Calculated properties

| crystal | space group | case | method | remark | ΔEf [eV] |
|---|---|---|---|---|---|
| ZnAl2O4 spinel | Fd-3m | neutral Zn vacancy, 28-atom cell, from the pure elements | GGA-PBEsol | - | 6.5 |
| beta-Ge3N4 | P63/m | neutral Ge vacancy, 28-atom cell, N-rich | SevenNet-0+D3(BJ) (machine-learned potential) | - | 8.3 |
| Cs₂AgYBr₆ | Fm3̄m, #225 | neutral H in an interstitial position (Hᵢ), 30-atom supercell, referenced to the pure elements | GGA-PBEsol | - | 2.3 |
| InGaAlAs₃ | P3m1, #156 | neutral antisite As on the In sublattice (AsIn), 24-atom supercell, referenced to the pure elements | rSCAN | doubtful: it includes the strain energy of another functional's geometry | 1.9 |
| Hf₃S₄Se₂ | - | neutral Se-site vacancy (VSe) in a sheet, 27-atom supercell, referenced to the pure elements | GGA-PBEsol | doubtful | 3.0 |
| Th₂N₂Se | I4/mmm, #139 | neutral Se-site vacancy (VSe), 25-atom supercell, referenced to the pure elements | MACE-MPA-0+D3(BJ) (machine-learned potential) | - | 3.7 |
| ordered MoS₀.₅Se₁.₅ | P3m1, #156 | neutral antisite S on the Mo sublattice (SMo) (next to 3 S and 3 Se), (0001) biaxial strain ε = -1%, 24-atom cell, relative to the pure elements | PBE+D3(BJ) | - | 5.6 |
| RuO2 | P42/mnm | neutral O vacancy, 24-atom cell, Ru-rich | PET-OMat-S (machine-learned potential) | - | 2.0 |